DFT results

[r2SCAN+D3(BJ)] Pd3TeSe5 (P3m1), on the lattice of Pt3TeSe5 (remark: without LO-TO splitting): highest-frequency Γ mode without LO–TO splitting = 227 1/cm